C18H16N2O4 (P-1), at 3 GPa by PET-OMat-S+D3(BJ) (machine-learned potential) (remark: without LO-TO splitting) → ω$_{max}$(Γ) 3203 cm⁻¹
Cl$_{6}$OSTi (P$\bar{1}$), -1% biaxial strain parallel to (001) by r2SCAN+D3(BJ) → directionally averaged hole effective mass (harmonic mean) 2.473 m0, E$_{strain}$ 0.447 meV/atom, mean in-plane normal stress in the tension-positive convention -0.173 GPa
CuNi$_{2}$Sn (Fm$\bar{3}$m) by DFT-PBEsol → ΔH$_{f}$ -0.18 eV atom⁻¹
CCo$_{2}$ (Pnnm), +1.6% [001] uniaxial strain by DFT-PBEsol → N(E) within ~0.2 eV of E$_{F}$ 0.934 states/eV per atom, E$_{strain}$ 2.068 meV/atom, uniaxial stress (tension positive) 4.972 GPa